tetragonal silver indium ditelluride [P-4m2, #115], sheared by +3.6% between the [001] and [110] axes by MS2 (remark: doubtful: the gap is so narrow that the bands may be crossed or inverted) => theoretical minimum vertical band gap 0.027 eV [expt.: unstrained AgInTe2 (I-42d): smallest direct gap 1.12 eV (300 K, absorption)]
rhombohedral manganese metagermanate [R3c, #161] by DFT-r2SCAN (remark: not the ground state) => electron band mass 0.26 mₑ
rock salt sodium bromide, -2.4% equibiaxial strain in (001) by DFT-PBEsol => static relative permittivity 6.2 [expt.: unstrained NaBr (Fm-3m): static permittivity 5.99 (at 2 MHz)]
tetragonal CuZrSiAs [P4/nmm, #129], -1% equibiaxial strain in (001) by DFT-r2SCAN => strain perpendicular to the (001) plane 0.949 %
cubic ScGe2TaO6 [Fm-3m, #225] by DFT-PBEsol => a 7.970 Å, mass density 6.129 g/cm3, nearest-neighbor distance averaged over all atoms 2.137 Å
tetragonal OsMgSrO4 [I4mm, #107] by MACE-MPA-0 (machine-learned potential) => minimum optical phonon frequency ω_min at the Γ point (imaginary modes negative) -213.9 1/cm
SrBrI, ultrathin sheet by DFT-r2SCAN => harmonic average of the effective mass of holes over crystal directions 0.926 mₑ
orthorhombic NiPtCo [Imm2, #44], -2% equibiaxial strain in (001) by DFT-PBEsol => density of electronic states g(E) within roughly 0.2 eV on either side of the Fermi level 0.979 states/eV per atom, average vF 3.152 10⁵ m/s, spin polarization around the Fermi energy -60.68 %, maximum spin magnetic moment on a single atom 1.840 Bohr magnetons